First-principles data

At the rSCAN level, TiReFe4 (space group F-43m) shows a net moment of 1.72 μB per atom.
At the r²SCAN+rVV10 level, TaNb2Cr2N5 (space group Imm2) (at 10 GPa) shows a net moment of 0.50 μB per atom.
At the rVV10 level, SnReS4 (space group C2/m) (at 6 GPa) shows a net moment of 0.00 μB per atom.
At the DFT-HSE06 level, K2NiF4-type dipotassium manganese tetrafluoride shows a net moment of 0.71 μB per atom.
At the vdW-DF2 level, MnFe15 (space group Pm-3m) shows a net moment of 2.08 μB per atom.
According to DFT (LDA), HfCo6Sn (space group P4/mmm) has a net moment of 0.65 μB per atom.
At the r²SCAN+SOC level, iron(III) phosphide (space group I4/mmm) shows a net moment of 0.00 μB per atom.
According to r²SCAN+rVV10, TiCoIrCu (space group P4222) has a net moment of 0.28 μB per atom.
According to DFT-r2SCAN, InCrO2 (space group C2/m) (+1.5% equibiaxial strain in (010), other strain components zero) has a net moment of 0.00 μB per atom.
According to DFT-PBEsol, Mn4Ni5 (space group I4/m) has a net moment of 0.17 μB per atom.
According to rev-vdW-DF2, HfZrVS6 (space group P312) has a net moment of 0.11 μB per atom.
According to TM, CsUZrTe5 (space group Pmma) (+0.75% shear strain between [001] and [010]) (remark: doubtful) has a net moment of 0.23 μB per atom.